First-principles data

crystal & symmetry & case & functional & remark & result \\
\hline
diamond cubic Si & Fd-3m & As on Si's site next to interstitial C, charge +1, C1 symmetry, local vibrational mode: the 2nd highest of 2, mainly a stretch of Si-C & RPBE at r²SCAN's lattice & - & harmonic wavenumber (64-site cell, one k-point) 886 cm-1 \\
(101)-oriented alpha-cristobalite SiO$_{2}$ with 4.9 surface NH$_{2}$ sites per nm² & - & band of the rock of CH2 bonded to C and N (mixed with the rock of CH3 bonded to C; rock of CH3 bonded to N; the higher in wavenumber of 2 such; one mode per cell) at the reacting site after the step N-H* + Hf(NEtMe)4 → N-Hf(NEtMe)3* + HNEtMe, lateral cell size 1.6 nm² & PBEsol & such values missed their lab check in r2SCAN+rVV10; one of several forms of this termination; the product may have lower forms & harmonic wavenumber 1114 cm-1 \\